Crystal  Symmetry  Theory  net spin moment [μB per atom]
TlNbCl6  C2/c, No. 15  r²SCAN+rVV10  0.00
Li7Zn6BeN7  R3, No. 146  DFT-HSE06  0.00
TlPbTe2F2  P4mm  r²SCAN+rVV10  0.00
RbI2  P-1, No. 2  DFT-r2SCAN  0.00
LuReB2  Pnma  DFT-r2SCAN  0.00
AgScO  P4/nmm, No. 129  DFT-r2SCAN  0.00
KSbCl6  R-3m, No. 166  r²SCAN+rVV10  0.00
Ga  R-3m, No. 166  DFT-r2SCAN  0.00